Calculated properties

HSE03 predicts that CaPt7Sb2P2 in I4/mmm (remark: doubtful: the average over energy may be far from the value at the Fermi level itself, and can even change the other way) has a density of states within about 0.4 eV of the Fermi level of 0.315 states/eV per atom. HSE03 predicts that the (100) surface of InGa2As2Sb in Imm2 (6.3 Å film) has an electron affinity of 4.43 eV.